DFT results

Formula, Theory, Remark, Result
Zr2Rh on a Ge(110) substrate, r²SCAN with HSE06 band edges, this method failed its lab check, n-type barrier height 0.56 eV; p-type barrier height 0.09 eV
bilayer with WSeS on top of WSeTe, r²SCAN+rVV10 with HSE06 band edges, this method failed a lab check: barrier for holes, barrier height for holes going from WSeTe to WSeS 1.173 eV
ErSi on a Ga2AsSb(110) substrate, r²SCAN with HSE06 band edges, this method failed a lab check: a barrier's change between two contacts on one III–V crystal; this method failed a lab check: a barrier's change between two nitrides or other such compounds on Si or Ge; 4f levels left out, n-type barrier height -0.04 eV; p-type barrier height 0.45 eV
Pd3B on a 6H-SiC(000-1) substrate, DFT-r2SCAN, -, interface energy E_int 1.16 J/m^2
film of a-Al0.8Lu0.2O1.5 on 4H-SiC, r²SCAN with hybrid band edges, a learned potential made the glass; this method failed a lab check: barrier for electrons, barrier height for electrons going from 4H-SiC to Al0.8Lu0.2O1.5 1.073 eV
crystalline Hf3MoN4 on amorphous ZrO2 with 4.5 O/nm² between them, DFT-r2SCAN, a learned potential made the glass; this method failed its lab check, EWF 4.185 eV
cubic SrPd2(110)/tetragonal AlGaAs2(112) [zincblende (110)], r²SCAN+rVV10, this method failed a lab check: work of separation, ideal work of separation (W_sep) 1.77 J/m^2
P4/mmm FePt(001) on Pm-3m YPt3(100), r²SCAN+rVV10, -, ideal work of separation (W_sep) 4.74 J/m^2; shortest distance across the interface 2.40 Å; Φ(FePt) − Φ(YPt3) -0.84 eV